{"compound": "CdGeO6Te", "space_group": "P312", "system": "(11-20) face, d_slab = 5.1 Å", "method": "mBEEF", "ionization energy [eV]": 8.03}
{"compound": "ordered Cu3VS2Te1.5Se0.5", "space_group": "Cm", "method": "r²SCAN", "remark": "doubtful", "mean electron effective mass [m_e]": 1.46}
{"compound": "ordered Hf0.2Ti0.8Se1.6Te0.4", "space_group": "P-3m1", "system": "Zr_{Ti} defect (site 1 of 2), 1 out of 12", "method": "PET-OMat-S (machine-learned potential)", "remark": "doubtful: it includes the strain energy of another functional's geometry", "substitution energy [eV]": -0.72}
{"compound": "TcCl3", "space_group": "R-3m", "system": "Fe substituting for Tc, 1 in 6", "method": "rVV10", "net spin moment of the cell [μB]": 1, "largest spin moment on one atom [μB]": 0.785}
{"compound": "BaBeHP", "space_group": "P3m1", "system": "(11-20) face, d_slab = 17.9 Å", "method": "rVV10+SOC", "ionization energy [eV]": 3.82}
{"compound": "strontium zinc silicide (SrZn4Si3)", "space_group": "P4/mmm", "method": "r²SCAN", "lattice constant a [Å]": 4.330, "lattice constant c [Å]": 7.710}
{"compound": "intermetallic LaY5Al4", "space_group": "P4/mmm", "method": "r²SCAN", "density of states within about 0.2 eV of the Fermi level [states/eV per atom]": 0.584}
{"compound": "Al3CuNiPdY3", "space_group": "P3", "system": "neutral Ni_{i} defect, 27-atom host supercell, chemical potentials taken from the elemental phases", "method": "vdW-DF-cx", "remark": "doubtful: it includes the strain energy of another functional's geometry", "formation energy [eV]": 0.98}
{"compound": "intermetallic PdCu3Ga3", "space_group": "P6_3/m", "system": "(0001) face, d_slab = 8.3 Å", "method": "r²SCAN", "density of states within about 0.2 eV of the Fermi level [states/eV per atom]": 0.386}
{"compound": "intermetallic Mg4CuGa", "space_group": "C2/c", "system": "(001) face, d_slab = 9.5 Å", "method": "r2SCAN+SOC", "remark": "doubtful: it includes the strain energy of another functional's geometry", "surface energy [J/m2]": 0.91}
{"compound": "intermetallic YRh2Zn2", "space_group": "P4/mbm", "system": "(101) face, d_slab = 11.2 Å", "method": "HSE06", "work function [eV]": 3.28}
{"compound": "intermetallic SrLa3Ag2Zn2", "space_group": "Cm", "method": "vdW-DF2", "calculated band gap [eV]": 0.00}